Computed values

We ran r²SCAN on ZnSeF in C2, No. 5 (remark: without LO-TO splitting) and found that its ω_max(Γ) is 502 cm-1. When thionyl chloride (SOCl2) in P21/m, No. 11 is calculated with HSE06+D3(BJ), the calculated E_gap is 4.8 eV. When ordered Ta2.5Nb0.5C2 in P4/m, No. 83 (at 6 GPa) is calculated with GGA-PBEsol, the V/N is 12 Å³/atom. We ran HSEsol+SOC on HfZrTiTe3S3 in P1, No. 1 (remark: doubtful: it includes the strain energy of another functional's geometry) and found that its HfZrTiS6–HfZrTiTe6 mixing energy (P312 endmembers as reference) is 12.30 meV/atom. When Cd3Mg3S5Te in P3m1 is calculated with GGA-PBEsol, the bulk modulus is 54 GPa. We ran r²SCAN on ordered ZrIn0.5Al0.5 in I-4m2, No. 119 and found that its calculated E_gap is 0.0 eV. We ran LDA on delafossite silver aluminate in R-3m, No. 166 and found that its static dielectric constant ε_0 is 10. We ran TM on La2PtPb3 in Imm2, No. 44 (remark: doubtful: it includes the strain energy of another functional's geometry) and found that its heat of formation is -0.5 eV/atom. We ran AM05 on MnRuAuAl in F-43m, No. 216 and found that its electronic DOS in a window of about ±0.2 eV centered on the Fermi energy is 0.541 states/eV per atom, its Fermi velocity averaged over the Fermi surface is 4.174 10⁵ m/s, its degree of spin polarisation around E_F is -26.09 % and its maximum local spin moment is 3.509 μB. When ordered Ga0.75Al0.25P in Pmm2, No. 25 is calculated with r²SCAN, the crystal density is 3.675 g cm⁻³, the ⟨d_NN⟩ is 2.362 Å, the unit-cell edge length a is 3.861 Å, the b is 7.721 Å, the cell length c is 5.458 Å and the mean interatomic distance between phosphorus and its 4 nearest neighbouring atoms is 2.364 Å. When Ca2IrPtN2 in Pmmm, No. 47 is calculated with SevenNet-l3i5 (machine-learned potential), the wavenumber of the lowest-lying optical phonon at the Brillouin zone centre (negative if imaginary) is 48.15 cm-1. When SrLi2GeS2Se2 in C2, No. 5 is calculated with GGA-PBEsol (remark: without LO-TO splitting), the ω_max(Γ) is 382 cm-1. We ran r²SCAN on Rb2ZnCdOSe2 in Cm, No. 8 and found that its crystal density is 4.829 g cm⁻³, its ⟨d_NN⟩ is 2.430 Å, its unit-cell edge length a is 12.82 Å, its b is 4.187 Å, its cell length c is 7.841 Å and its lattice parameter β (conventional cell) is 121.4 degrees. We ran r²SCAN on In5NP2As2 in R3m, No. 160 (at 2 GPa) and found that its V/N is 24 Å³/atom. We ran GGA-PBEsol on Ga6AsP3Sb2 in P1, No. 1 and found that its heat of formation is -0.3 eV/atom. We ran HSE06 on Ti2AgH2 in I4/mmm, No. 139 (on the lattice of Ti2FeH2) and found that its electronic DOS in a window of about ±0.2 eV centered on the Fermi energy is 0.645 states/eV per atom. We ran GGA-PBEsol on BaCuBiTe3 in P21/m and found that its effective mass of electrons is 0.21 mₑ. When scandium tantalate (ScTaO4) in P21/c, No. 14 is calculated with DSH, the calculated E_gap is 5.1 eV. When K2LaAgI6 in P-3m1, No. 164 is calculated with vdW-DF3-opt1, the heat of formation is -1.5 eV/atom. We ran GGA-PBEsol on Ba2InSi3 in Cm and found that its heat of formation is -0.4 eV/atom. We ran r²SCAN on FrTl2NbSe3S in Cm, No. 8 and found that its effective mass of electrons is 0.79 mₑ. We ran r²SCAN on NaCd2GaSeS3 in Cm, No. 8 and found that its V/N is 25 Å³/atom. When NaCd2AlS4 in I-42m, No. 121 is calculated with HSE06, the effective mass of electrons is 0.23 mₑ. We ran HSE06 on HfZrRh2Sb2 in R3m (remark: doubtful: it includes the strain energy of another functional's geometry) and found that its heat of formation is -1.3 eV/atom.